With LC-ωPBE-D3(BJ)/SMD//B3LYP-D4, we obtain for the reaction of HF with Ti(OH)3(OSiF3) in water to give SiF4 and Ti(OH)4 (purely implicit solvation in pure water, undissociated molecules at 1 M) (remark: checked against only a few measurements; the continuum hydrates HF too weakly) a ΔG of reaction (25 °C) of 9.8 kJ/mol. Calculations on an interstitial F atom in the subsurface layers of the Co/Si-terminated CoSi2(110) slab (1.2 F atoms/nm², lowest-energy site within 2.15 Å below the surface) with rev-vdW-DF2 yield a lowest of the three F normal-mode frequencies in a rigid host of 162 cm-1, an intermediate frequency among the three frozen-host vibrational modes of the fluorine atom of 354 cm-1 and a frozen-host frequency of the hardest of the three vibrational modes of the fluorine atom of 496 cm-1. With rev-vdW-DF2, we obtain for Zn substituting for one N atom 2.1 Å below the (100) surface of TiN (remark: this method missed its lab check on pure metals) an E_sub(Zn_N), references solid Zn and gaseous NH3 − 3/2 H2 of 6.29 eV and an E_segr from a like site at 4.3 Å depth to this site (negative if exothermic) of -0.11 eV. With r²SCAN+rVV10, we obtain for wurtzite AlN co-doped with In (16.7% of cation sites) and La (16.7% of cation sites) (cell and ions relaxed to zero stress, single Al32In8La8N48 SQS cell) a mean in-plane Born effective charge of N (plane normal to c) of -2.84 e and an average Born effective charge of N along the c axis of -2.96 e. With r²SCAN ΔSCF on r²SCAN+rVV10 geometries, we obtain for a Cl atom (bonded to 2 In of the surface) of reacted SiMe3Cl (split into C3H9FSi (with F from the slab, with no bond to the surface) and Cl (on In)) on surface-fluorinated bixbyite In2O3(111) (3.4 F_br/nm²) (adsorbed at an areal density of 0.56/nm²) (remark: not checked against measurements; other products may be lower) a shift in chlorine 2p3/2 binding energy from that of chlorine bonded to silicon in trimethylchlorosilane (TMCS) vapor of -1.24 eV, an initial-state part of the Cl 2p3/2 shift (relative to Cl bonded to Si in gaseous SiMe3Cl) of 0.61 eV and a final-state (screening) part of the Cl 2p3/2 shift (relative to Cl bonded to Si in gaseous SiMe3Cl) of -1.85 eV. Calculations on AlN (wurtzite), Si content 6.25% of cation sites, compensating cation vacancies 2.08% of cation sites ((0001) film, in-plane biaxial strain +3%, a single quasi-random Al44Si3N48 configuration, best (lowest) unconstrained path found for reversing P in 48 f.u.) with PBEsol (remark: not checked against measurements) yield a switching barrier Eb of 58.3 meV per formula unit. Calculations on B on Al's site next to Ca on Al's site in wurtzite AlN in P63mc (charge +1, spin 1, about C1 symmetry, nucleus: B with 3 N at 1.45 to 1.54 Å, part of the defect, 2.82 Å from the atom with the most spin) with DD-PBE0 on HSE06 geometries yield an isotropic component of the boron-11 hyperfine interaction of 0.38 MHz, an axial part b of the boron-11 hyperfine tensor (where A∥ = a + 2b) of 0.34 MHz, a ¹¹B quadrupolar coupling constant CQ of 3.47 MHz and an atomic spin population (Voronoi partitioning) of -0.001 electrons. With G0W0@ωB97X-D3(BJ)//ωB97X-D3(BJ), we obtain for gaseous AsH2I (name: iodoarsine) a binding energy of the occupied level numbered 1 from the HOMO, degenerate sets counted once of 9.4 eV, a binding energy of the occupied level numbered 2 from the HOMO, degenerate sets counted once of 9.8 eV, a binding energy of the occupied level numbered 3 from the HOMO, degenerate sets counted once of 11.0 eV, a binding energy of the occupied level numbered 4 from the HOMO, degenerate sets counted once of 12.5 eV, a binding energy of the occupied level numbered 5 from the HOMO, degenerate sets counted once of 13.6 eV and a binding energy of the occupied level numbered 6 from the HOMO, degenerate sets counted once of 19.6 eV. Calculations on diffusion of interstitial F in hexagonal B2Hf in P6/mmm, #191 (transport along [001], the axis of lowest mobility) with PBEsol + harmonic transition-state theory on rescaled r²SCAN geometries and vibrations (remark: not checked against measurements; most of the impurity would be trapped at vacancies, so a measured diffusivity would be lower) yield a log10 of the diffusion coefficient in m²/s at 100 °C of -31.7, a log10 of the diffusion coefficient in m²/s at 400 °C of -19.9, a log10 of the diffusion coefficient in m²/s at 800 °C of -14.5, an effective activation energy of diffusivity, −kB d(ln D)/d(1/T), at 400 °C of 1.95 eV and a log₁₀[D₀/(m² s⁻¹)] at 400 °C of -5.3. Calculations on a Zn atom (bonded to 4 O; 3.09 Å from the defect) at an O vacancy (charge +2; the missing O was bonded to 2 Ga and 1 Zn; nearest metals Ga at 2.0 Å, Zn at 2.5 Å, Zn at 3.1 Å, Ga at 3.2 Å and Zn at 3.4 Å) in a-In–Ga–Zn–O with cation ratio In:Ga:Zn = 1:3:6 with HSE06 on r²SCAN geometries (remark: such values missed their lab check; a learned potential made the glass; includes a lasting rearrangement of the glass) yield a ⁶⁷Zn quadrupolar coupling constant C_Q of -16.1 MHz. Calculations on a shorted capacitor of wurtzite GaN (0001) between NbO2-ended SrNbO3(001) electrodes (8 cation planes thick, cubic perovskite SrNbO3 strained to fit the film, single domain) with r²SCAN+rVV10 (remark: this method missed its lab check; an interface reacted; sensitive to the k-mesh; includes any change in the interface's bonding) yield a Φn(P away from electrode) − Φn(P toward electrode) of -0.19 eV and a screening length λ_eff of -0.006 Å. Calculations on O-site F neighboring a vacant O site in hexagonal La2O3 in P-3m1, #164 (charge -1, spin 1, on the O site with 6 La at a mean 2.73 Å and the O site with 4 La at a mean 2.39 Å, about Cs symmetry, nucleus: La with 6 O at 2.41 to 3.04 Å, with the most spin) with r²SCAN on HSE06 geometries yield an atomic spin population (Voronoi partitioning) of 0.503 electrons. Calculations on Hf-site La neighboring Hf-site Zr in monoclinic HfO2 (charge +2, spin 3/2, about C1 symmetry, nucleus: Hf with 7 O at 2.00 to 2.30 Å, 7.45 Å from the atom with the most spin) with DD-PBE0 on HSE06 geometries yield an atomic spin population (Voronoi partitioning) of -0.013 electrons. Calculations on one Br atom captured by the Rh monovacancy in cubic AlRh in Pm-3m, #221 (Br coordinated by 8 Al and 6 Rh, vacancy formation energy included, Br referenced to Br2 gas and removed Rh to elemental Rh) with r²SCAN+rVV10 on rescaled r²SCAN geometries (remark: not checked against measurements) yield an energy of solution ΔE_sol (ZPE not included) of 6.03 eV and a zero-point-corrected dissolution energy (zero-point term from r²SCAN) of 6.04 eV. Calculations on a Zn atom (bonded to 4 O; 2.83 Å from the defect) at an O vacancy with one H 2.5 Å away (charge -1; as H on metal; the missing O was bonded to 1 In and 3 Zn; the metals nearest to the vacant site are Zn at 1.5 Å, Zn at 1.7 Å, In at 2.1 Å, Zn at 2.1 Å and Zn at 3.1 Å) in a-InZnO (In:Zn = 1:3) with r2SCAN (remark: such values missed their lab check; a learned potential made the glass; it may ionize in a larger cell; metals trap two of the electrons, and in HSE06 such forms are almost never as stable as charge +1) yield a ⁶⁷Zn quadrupolar coupling constant C_Q of 21.8 MHz and an asymmetry ηQ of the quadrupole coupling tensor of 0.57. Calculations on the gas-phase adduct of ScCl3 with CH3CH2OH preceding protonolysis to Sc(CH3CH2O)Cl2 and HCl (singlet spin state) with r²SCAN-D4//ωB97X-D3(BJ) (remark: not checked against measurements) yield a H_rel (298 K, separated reactants as zero) of -143.1 kJ/mol. With RPBE ΔSCF on r²SCAN+rVV10 geometries, we obtain for an O atom (in C2CoNO3; bonded to C; O-C 1.17 Å) of reacted Co(CO)3(NO) (split into C2CoNO3 (on Ir) and CO (on Ir)) on bare Ir(111) (coverage 0.98 per nm²) (remark: not checked against measurements; other products may be lower) an O 1s binding energy shift relative to O bonded to C in gas-phase Co(CO)3(NO) (work function of the adsorbate-free surface added) of -3.54 eV. With PBEsol, we obtain for Mg-substituted rocksalt SrO (2 Mg_Sr per 16-f.u. cell) (single SQS, zero stress, Cm, pseudocubic a ≤ b ≤ c, monodomain, 0 K, clamped) (remark: not checked against measurements; the cell is polar, so this may be a frozen ferroelectric's response) an a-axis relative permittivity between −1 and +1 MV/cm of 50.0, a polarization change ΔP along a under 1 MV/cm applied in the dielectrically stiffer sense of 4.02 μC cm⁻², a dielectric energy density under 1 MV/cm applied in the less polarizable sense along a of 1.70 J/cm³, a dielectric polarisation induced along a by a 1 MV cm⁻¹ field in the higher-permittivity sense of 4.65 μC cm⁻² and a Wst (1 MV/cm, E ∥ a, softer sense) of 2.02 J/cm³. Calculations on an isolated Sn adatom at the B-type step (triangular microfacet) on Ru(0001) with transition-state theory on RPBE with PBEsol's prefactor (remark: the same calculation in r2SCAN+rVV10 missed its lab check on barriers) yield a terrace site-to-site jump frequency per path at 25 °C of 2.4e+10 s⁻¹ and a terrace site-to-site jump frequency per path at 100 °C of 5.4e+10 s⁻¹. Calculations on an O atom (bonded to 1 In and 2 Ga; to 2 In and 2 Ga without the defect; 3.60 Å from the defect) at an O vacancy holding one H (charge +1; as H on metal; the missing O was bonded to 2 In and 2 Zn; nearest metals Zn at 1.7 Å, Zn at 1.8 Å, In at 2.5 Å, In at 2.7 Å and Zn at 3.6 Å) in a-In–Ga–Zn–O with cation ratio In:Ga:Zn = 3:1:1 with r2SCAN (remark: such values missed their lab check; a learned potential made the glass) yield a C_Q(¹⁷O) of 4.99 MHz and an asymmetry ηQ of the quadrupole coupling tensor of 0.21. Calculations on the aqueous cleavage of the Ge-O bond of Ge(OH)F2-OSiH3 (a cluster model of SiGe's oxide) by F⁻ (3 further explicit waters, etchant at 1 mol/L, associative path) with PBE0-D3(BJ)/SMD//B3LYP-D4 (remark: this method missed its lab check; in ωB97M-V/SMD it lies below a neighboring minimum, so is no barrier from that side) yield a relative free energy of the second transition structure (H transfer) at 25 °C, with the sum of the isolated reactants set to zero of -11.8 kJ/mol and a fourth transition-state free energy with respect to infinitely separated reactants (hydrogen transfer, 25 °C) of -2.6 kJ/mol. Calculations on carbon on the oxygen site with added hydrogen near the interface of a-Al2O3 on a-InGaZnO4 (2.8 Å into the a-InGaZnO4 from interface 1) with r2SCAN (remark: one site in one model; includes a wider rearrangement of the stack; an unsure charge correction; its depth differs with its charge; not checked against measurements) yield a H binding energy at fixed charge state q = +4 (free-atom reference, positive = bound) of 2.17 eV. Calculations on a substitutional Ni impurity in ferrite (Fe) with PBEsol (remark: the same calculation in RPBE missed its lab check) yield a V_rel of 1.2 Å³, a biaxial strain coefficient of the formation energy, (110) plane, tensile strain positive of -20 meV/% and a ∂E_form/∂ε for [100] uniaxial loading with free lateral relaxation, tensile strain positive of -5 meV/%. With r²SCAN+rVV10, we obtain for the etch step *Al + *OH + HI(g) → *Al-I + H2O(g) (HI turning OH into H2O) on hydroxylated α-Al2O3(0001) with surface densities of 5.1 nm⁻² terminal OH and 5.1 nm⁻² bridging OH (1.37 nm² surface cell) (remark: not checked against measurements) a relative energy of the separated products (separated reactants = 0) of -0.25 eV, an energy of the adsorbed products relative to the separated reactants of -1.09 eV and an E_des of the gaseous product of 0.84 eV.